monoclinic Ca2Ir2In3Ga (space group Cm) by r2SCAN meta-GGA -> K_0 73 GPa
tetragonal BaPt2In2 (space group I4/mmm) by r2SCAN meta-GGA -> rigidity modulus 20.6 GPa, modulus of elasticity 57.1 GPa, ν 0.39, density 10.4 g/cm³, bulk modulus under hydrostatic loading 82.8 GPa, universal anisotropy index (5G_V/G_R + K_V/K_R − 6) 0.61
cubic RaSrMnWO6 (space group F-43m) by r2SCAN+U -> volume 13.8 Å³/atom
cubic Eu3Sb5O12 (space group I-43m), 121Sb Mössbauer effect by r2SCAN meta-GGA -> mean isomer shift δ with respect to InSb -2.84 mm/s